Simulation summary

Compound & Symmetry & Case & Theory & Remark & Result \\
\hline
PuCl3 & P63/m & +4.5% biaxial strain in the (0001) plane & DFT (r2SCAN) & - & net magnetization 1.2 Bohr magnetons per atom \\
Li2O & Fm-3m & +4.5% uniaxial strain along [111], other dimensions held & DFT (r2SCAN) & - & hole conductivity effective mass (directional harmonic mean) 1.444 mₑ \\
TiCdAg$_2$S$_2$Te$_2$ & Fmm2, No. 42 & - & DFT (PBEsol) & - & ΔE$_f$ -0.4 eV per atom \\
CuLuSi & P6$_3$/mmc, No. 194 & - & DFT (r2SCAN) & - & lowest Γ-point phonon frequency excluding acoustic modes (imaginary reported as negative) -31.34 cm⁻¹ \\
ordered Na$_{1.5}$Li$_{0.5}$Te & P$\bar{4}$m2, No. 115 & - & DFT (PBEsol) & - & ε$_s$ 9 \\
Mo$_2$V$_3$ & I4/mmm, No. 139 & - & HSE12+SOC & - & volume per atom 14 Å3/atom \\
Rb2KAu3Bi2 & R-3m & at 3 GPa & DFT (PBEsol) & doubtful & ε$_s$ 21 \\
Ca$_3$SrN$_2$Br$_2$ & Pm, No. 6 & - & PET-OMAD-S (machine-learned potential) & - & shear sound speed (polycrystalline) 3.008 km/s; Debye characteristic temperature from elastic data 360.8 K \\
MoNb$_3$S$_8$ & R3m, No. 160 & under biaxial strain of +1.5% in the (0001) plane & SOGGA11 & - & electronic density of states near the Fermi level (within about 0.4 eV) 0.674 states/eV per atom \\
Al$_8$YCa$_3$ & P3m1, No. 156 & - & DFT (r2SCAN) & - & unit cell dimension a 5.645 Å; length of lattice vector c 9.083 Å; D$_{calc}$ 2.815 g/cm^3; ⟨d$_{NN}$⟩ 2.937 Å \\
GaZn$_2$LiSe$_4$ & I$\bar{4}$2m, No. 121 & - & DFT (PBEsol) & - & effective mass of electrons 0.14 mₑ \\
Zn$_3$PbSSe$_3$ & Cm, No. 8 & - & DFT (LDA) & - & ΔE$_f$ -0.5 eV per atom \\
VNb$_8$ & I4/mmm, No. 139 & - & GFN1-xTB (tight binding) & - & stiffness matrix element C44 59.66 GPa; Hill-averaged Poisson ratio 0.325; longitudinal acoustic velocity (polycrystalline average) 4.500 km/s; shear sound speed (polycrystalline) 2.290 km/s; Debye characteristic temperature from elastic data 292.4 K \\
TaLaBa$_2$O$_6$ & I4/m, No. 87 & - & SCAN+rVV10 & - & volume per atom 16 Å3/atom \\
ordered Sr$_{0.8}$Ca$_{0.2}$S & I4/mmm, No. 139 & - & SevenNet-l3i5+D3(BJ) (machine-learned potential) & - & bulk modulus K 55 GPa \\
Sn$_2$ZrS$_4$Se$_2$ & P3m1, No. 156 & - & r2SCAN+D3(BJ) & - & lowest Γ-point phonon frequency excluding acoustic modes (imaginary reported as negative) 21.16 cm⁻¹ \\